| formula | symmetry | method | energy of formation [eV per atom] |
|---|---|---|---|
| PmAu₂Bi | Fm3̄m, #225 | DFT-r2SCAN | -0.65 |
| CaPd₂Ge₂ | P4/nmm, #129 | DFT-r2SCAN | -0.70 |
| Sm₂Bi | Pnma, #62 | DFT-r2SCAN | -0.77 |
| CsMnSe₂ | I4̄m2, #119 | r2SCAN+rVV10 | -0.99 |
| ThSb₂ | P4/nmm, #129 | DFT-PBE | -0.78 |
| TiV₂Mo | Fm3̄m, #225 | DFT-PBE | -0.01 |
| SmHg₂Ga₂ | I4/mmm, #139 | DFT-r2SCAN | -0.40 |
| CsGaI₃ | Pm3̄m, #221 | r2SCAN+rVV10 | -0.99 |
| MgZnGe | P4/nmm, #129 | DFT-PBE | -0.10 |
| Ba₃Pb₅O₁₂ | R3, #146 | DFT-r2SCAN | -1.69 |
| La₃Th₂Te₄I₂ | R3̄m, #166 | vdW-DF3-opt2 | -1.35 |
| CuNi(CN₂)₂ | P2₁/c, #14 | r2SCAN+rVV10 | 0.14 |
| LiLaO₂ | I4₁/amd, #141 | DFT-r2SCAN | -2.90 |
| UNiC₂ | P4/nmm, #129 | DFT-r2SCAN | -0.20 |
| TlTaS₃ | Pnma, #62 | r2SCAN+rVV10 | -0.96 |
| ZnCoMoCl₇ | Cmc2₁, #36 | DFT-PBE | -0.88 |
| AgCu₃Ge₄O₁₂ | P2/m, #10 | DFT-r2SCAN | -1.28 |
| Rb₂FeO₃ | Cmcm, #63 | r2SCAN+U | -1.54 |
| LiAgCrF₆ | C2/c, #15 | r2SCAN+U | -2.50 |
| Br₂O | I4₁/amd, #141 | r2SCAN+D4 | 0.28 |
| NbNiAs | Pnma | DFT-r2SCAN | -0.59 |
| Ba₅O₂(O₂)₃ | I4/mmm, #139 | DFT-r2SCAN | -2.26 |
| (H₃O)H₂SO₄(HSO₄)·H₂O | P1, #1 | DFT-r2SCAN | -1.16 |
| RbNbS₂ | P6₃/mmc, #194 | DFT-PBE | -1.14 |